Simulation summary

hexagonal manganese mononitride (P63/mmc) was studied in r²SCAN, where its E_F-referenced center of mass of the occupied Mn 3d partial DOS equals -3.58 eV, its occupation n_2p per N atom equals 4.4 and its E_F-referenced center of mass of the occupied N 2p partial DOS equals -4.81 eV.

Within r2SCAN with HSE06's shift, amorphous Ga10Te90 is found to have a theoretical Tauc-plot optical bandgap of 0.733 eV.

tetragonal Ta2MnRh9 (P4/mmm) was studied in r2SCAN with spin–orbit coupling, where its local orbital moment on Ta for spin quantisation along the c axis equals 0.001 Bohr magnetons, its local orbital moment on Mn for spin quantisation along the c axis equals 0.026 Bohr magnetons, its orbital moment per Ta atom (M ∥ a) equals 0.002 Bohr magnetons and its orbital moment per Mn atom (M ∥ a) equals 0.027 Bohr magnetons.

B2O3 (01−11) with a Sn (100) overlayer was studied in r2SCAN+rVV10, where its interface distance d_int equals 3.00 angstrom.

A substitutional Mo impurity at the Nb site in monoclinic Nb2P4O15 (P21) (Wyckoff site 2a, (x, y, z) = (0.22, 0.98, 0.9), atomic chemical potentials minimizing the defect formation energy) was studied in r2SCAN with HSE06 band edges (remark: Its formation energy is below zero at every Fermi level, so either the crystal takes up this defect in bulk, or a competing phase that would limit it isn't listed), where its formation energy (E_F = E_g/2) equals -0.26 eV.

Within r²SCAN, Li2CuNpSe4 (P2/m) is found to have a magnetization M of 0.26 Bohr magnetons per atom.

orthorhombic Ba5NbN4F2 (Amm2) was studied in HSE06, where its theoretical energy band gap equals 0.79 eV.

Within r²SCAN, Ta2CuAu (Pmm2) is found to have a principal EFG component V_zz at the Au site of 9.38 ×10²¹ V/m² and a η_Q(Au) of 0.29.

SrEuMnO4 (I4mm) was studied in r2SCAN+U, where its average QTAIM charge of Sr equals 1.58 e, its average QTAIM charge of Eu equals 1.85 e, its average QTAIM charge of Mn equals 1.88 e and its average QTAIM charge of O equals -1.33 e.

Within r2SCAN with spin–orbit coupling, tetragonal CoCuZnGa (P4mm) is found to have a magnetocrystalline anisotropy coefficient of 0.27 MJ/m³ and a MCA energy of 0.083 meV per magnetic atom.

Within r²SCAN, Cu2P3O10 (P21/m) is found to have a second-order elastic constant C46 of 5.6 GPa.

rhombohedral Hf3Co8Pd (R3m) was studied in r2SCAN with spin–orbit coupling, where its magnetocrystalline anisotropy coefficient equals 1.42 MJ/m³, its MCA energy equals 0.18 meV per magnetic atom, its μ₀H_a equals 4.7 T, its magnetic hardness parameter κ equals 1.76 and its BH_max limit equals 115 kJ/m³.

Within r2SCAN with spin–orbit coupling, orthorhombic Mn2Pd5Al (Pbam) is found to have a magnetocrystalline anisotropy coefficient of 0.20 MJ/m³, a MCA energy of 0.075 meV per magnetic atom, a μ₀H_a of 0.56 T, a magnetic hardness parameter κ of 0.55 and a BH_max limit of 169 kJ/m³.

Within r2SCAN+rVV10, Hg3CdS4 (Pmn21) is found to have a r.m.s. amplitude of vibration of sulfur parallel to the a axis at 298 K of 0.144 angstrom, a r.m.s. amplitude of vibration of sulfur parallel to the b axis at 298 K of 0.143 angstrom and a S c-axis RMS displacement at 298 K of 0.145 angstrom.

Within HSE06, monoclinic Tl3Pu2HfS6 (C2/m) is found to have a theoretical energy band gap of 0.43 eV.

rhombohedral cesium hexafluoroosmate(V) (R-3m) was studied in r²SCAN, where its absolute value of eQV_zz/h at the osmium nucleus equals 42.3 MHz and its Os NQR frequency ν_NQR (highest line) equals 21.1 MHz.